| Formula | Space group | experiment | Functional | Remark | Refractive index anisotropy (Δn) |
|---|---|---|---|---|---|
| double perovskite Ca2InNbO6 | - | - | r²SCAN | of the electrons alone, at long wavelengths | 0.0266 |
| YAlO3 (yttrium monoaluminate) | Pnma, No. 62 | size of the birefringence = 0.017 (single crystal, at 589 nm) | r²SCAN | of the electrons alone, at long wavelengths | 0.0309 |
| NdScO3 (neodymium scandium oxide) | Pnma, No. 62 | - | r²SCAN | of the electrons alone, at long wavelengths | 0.0545 |
| Ba3MgTa2O9 | P-3m1 | - | r²SCAN | of the electrons alone, at long wavelengths | 0.0228 |
| CaV2O6 (calcium metavanadate) | C2/m, No. 12 | - | r²SCAN | of the electrons alone, at long wavelengths | 0.246 |
| calcite (calcium carbonate) | - | size of the birefringence = 0.172 (calcite, optically negative) | r²SCAN | of the electrons alone, at long wavelengths | 0.170 |
| t-zirconium(IV) oxide | - | ZrO2 (baddeleyite, P21/c): size of the birefringence = 0.07 (greatest minus least index) | r²SCAN | of the electrons alone, at long wavelengths | 0.130 |
| Ca2AlNbO6 | P21/c, No. 14 | - | r²SCAN | of the electrons alone, at long wavelengths | 0.0159 |
| α-tellurium(IV) oxide | - | size of the birefringence = 0.16 (paratellurite, single crystal, at 589 nm) | r²SCAN | of the electrons alone, at long wavelengths | 0.144 |
| olivine-type beryllium aluminium oxide | - | size of the birefringence = 0.009 (chrysoberyl, single crystal, natural gem) | r²SCAN | of the electrons alone, at long wavelengths | 0.00702 |
| natisite-type Li2TiGeO5 | - | - | r²SCAN | on the structure from r²SCAN, of the electrons alone, at long wavelengths | 0.0822 |
| Ba2ZnSi2O7 | C2/c, No. 15 | - | r²SCAN | of the electrons alone, at long wavelengths | 0.0237 |
| BaLa2ZnO5 | I4/mcm, No. 140 | - | r²SCAN | of the electrons alone, at long wavelengths | 0.0296 |
| scheelite SrWO4 | I41/a | - | r²SCAN | of the electrons alone, at long wavelengths | 0.00885 |
| CaWO4 | I41/a | size of the birefringence = 0.016 (scheelite, single crystal, at 589 nm) | r²SCAN | of the electrons alone, at long wavelengths | 0.0113 |